B2GP-PLYP-D3(BJ)//ωB97X-D3(BJ) run on reaction RhBr(CO)2(g) + e⁻ → RhBr(CO)⁻(g) + CO⁺(g) + e⁻ (remark: not checked against measurements) finished: thermochemical threshold at 0 K = 13.02 eV
CCSD(T)//ωB97X-D3(BJ) run on gas-phase electron-impact dissociative ionization PH2I + e⁻ → I⁺ + PH2 + 2e⁻ (remark: not checked against measurements) finished: thermochemical threshold at 0 K = 12.31 eV
PBE0-D3(BJ)//ωB97X-D3(BJ) run on gas-phase dissociative ionization e⁻ + Pt(acac) → Pt + acac⁺ (rearranged) + 2 e⁻, acac: acetylacetonato (remark: not checked against measurements; a ground state's spin is unsure) finished: thermochemical threshold at 0 K = 11.22 eV
PBE0-D3(BJ)//ωB97X-D3(BJ) run on dissociative electron attachment to gas-phase CH2F2 yielding H⁻ and CHF2 (remark: not checked against measurements) finished: thermochemical threshold at 0 K = 3.53 eV
ωB97M-V//ωB97X-D3(BJ) run on gas-phase dissociative ionization e⁻ + AlCl(SMe) → Al(SMe) + Cl⁺ + 2 e⁻ (remark: not checked against measurements) finished: thermochemical threshold at 0 K = 16.19 eV
B2GP-PLYP-D3(BJ)//ωB97X-D3(BJ) run on dissociative attachment process e + SbHF → F + SbH⁻ in the gas phase (remark: not checked against measurements) finished: thermochemical threshold at 0 K = 3.01 eV
B2GP-PLYP-D3(BJ)//ωB97X-D3(BJ) run on dissociative electron attachment to gas-phase BFBr2 yielding Br⁻ and BFBr (remark: not checked against measurements) finished: thermochemical threshold at 0 K = 1.01 eV
CCSD(T)//ωB97X-D3(BJ) run on gas-phase dissociative ionization e⁻ + SiMe3(vinyl) → SiMe2(vinyl)⁺ + CH3 + 2 e⁻ (remark: not checked against measurements) finished: thermochemical threshold at 0 K = 10.05 eV
r2SCAN-D4//ωB97X-D3(BJ) run on the gas-phase dissociative ionization e⁻ + GeClI3 → GeClI2⁺ + I + 2 e⁻ (remark: not checked against measurements) finished: thermochemical threshold at 0 K = 10.17 eV
B2GP-PLYP-D3(BJ)//ωB97X-D3(BJ) run on dissociative attachment process e + SnH(CF3) → H + Sn(CF3)⁻ in the gas phase (remark: not checked against measurements) finished: thermochemical threshold at 0 K = 0.86 eV
CCSD(T)//ωB97X-D3(BJ) run on gas-phase dissociative ionization e⁻ + TaCl(NMe2) → Ta(NMe2)⁺ + Cl + 2 e⁻ (remark: not checked against measurements; a ground state's spin is unsure) finished: thermochemical threshold at 0 K = 11.65 eV
CCSD(T)//ωB97X-D3(BJ) run on the gas-phase dissociative ionization e⁻ + FeBr2 → FeBr + Br⁺ + 2 e⁻ (remark: not checked against measurements; a ground state's spin is unsure) finished: thermochemical threshold at 0 K = 15.74 eV
CCSD(T)//ωB97X-D3(BJ) run on the gas-phase dissociative ionization e⁻ + SiH2I → SiHI + H⁺ + 2 e⁻ (remark: not checked against measurements) finished: thermochemical threshold at 0 K = 16.09 eV
ωB97M-V//ωB97X-D3(BJ) run on gas-phase ion-pair formation e⁻ + SnMe(CF3) → SnMe⁺ + CF3⁻ + e⁻ (remark: not checked against measurements) finished: thermochemical threshold at 0 K = 7.42 eV
ωB97M-V//ωB97X-D3(BJ) run on gas-phase dissociative electron capture by [SiF4(thf)] producing [SiF4]⁻ and neutral tetrahydrofuran, thf: tetrahydrofuran (remark: not checked against measurements) finished: thermochemical threshold at 0 K = 0.64 eV
PBE0-D3(BJ)//ωB97X-D3(BJ) run on the gas-phase ion-pair formation e⁻ + InBr → In⁺ + Br⁻ + e⁻ (remark: not checked against measurements) finished: thermochemical threshold at 0 K = 6.42 eV
PBE0-D3(BJ)//ωB97X-D3(BJ) run on gas-phase dissociative ionization e⁻ + SiMeF3 → SiMeF2 + F⁺ + 2 e⁻ (remark: not checked against measurements) finished: thermochemical threshold at 0 K = 24.21 eV
PBE0-D3(BJ)//ωB97X-D3(BJ) run on electron-induced dipolar dissociation of gaseous YCl3(AsH3) into Cl⁻ and YCl2(AsH3)⁺ (remark: not checked against measurements) finished: thermochemical threshold at 0 K = 7.71 eV
PBE0-D3(BJ)//ωB97X-D3(BJ) run on gas-phase dissociative electron attachment e⁻ + InMeBr2 → InMeBr⁻ + Br (remark: not checked against measurements) finished: thermochemical threshold at 0 K = 1.33 eV
r2SCAN-D4//ωB97X-D3(BJ) run on the gas-phase ion-pair formation e⁻ + SiCl2(OtBu) → SiCl2⁻ + OtBu⁺ (rearranged) + e⁻ (remark: not checked against measurements) finished: thermochemical threshold at 0 K = 7.81 eV
PBE0-D3(BJ)//ωB97X-D3(BJ) run on gas-phase dissociative electron attachment e⁻ + tBuCl → CH3CCl(CH2)CH3⁻ (as loosely held pieces) + H, parent molecule: tert-butyl chloride (remark: not checked against measurements) finished: thermochemical threshold at 0 K = 1.25 eV
PBE0-D3(BJ)//ωB97X-D3(BJ) run on electron-induced dipolar dissociation of gaseous IrHF2 into H⁻ and IrF2⁺ (remark: not checked against measurements) finished: thermochemical threshold at 0 K = 12.59 eV
CCSD(T)//ωB97X-D3(BJ) run on dissociative electron attachment to gas-phase CrO2Cl2 yielding Cl⁻ and CrO2Cl (remark: not checked against measurements; some of this molecule's thresholds have a large triples correction; spin-contaminated) finished: thermochemical threshold at 0 K = -0.09 eV
B2GP-PLYP-D3(BJ)//ωB97X-D3(BJ) run on gas-phase dissociative ionization e⁻ + tBuI → CH3CICH3⁺ + CH3 + 2 e⁻, parent molecule: tert-butyl iodide (remark: this method's mean absolute error is over its lab check's limit) finished: thermochemical threshold at 0 K = 10.69 eV